La2U2O7 (Fd-3m); r2SCAN+U; magnetisation 0.26 T
CsTlV2Br8 (R-3); r2SCAN+U+rVV10; magnetisation 0.11 T
K2CuMnS4 (Fddd); r2SCAN; magnetisation 0.12 T
CuFeAlO4 (P4_122); r2SCAN+U; magnetisation 0.67 T; spin polarisation at Fermi level 100 %
Rb3PbCr2Br9 (Cm); r2SCAN+U+rVV10; magnetisation 0.19 T
MoFeNiPt (I-4m2); r2SCAN; magnetisation 0.54 T; spin polarisation at Fermi level -5 %
MnIr2Te6 (C2/m); r2SCAN; magnetisation 0.16 T; spin polarisation at Fermi level 9 %
NbI2Cl5 (I4mm); r2SCAN+rVV10; magnetisation 0.008 T; spin polarisation at Fermi level -31 %